DFT results

1. As₂Ca₄MgP₂Zn [Cm, #8]: optB88-vdW hole mass (harmonic mean over directions) 0.463 m_e
2. MgSe₃Zn₂ [P3m1, #156]: r²SCAN hole mass (harmonic mean over directions) 0.351 m_e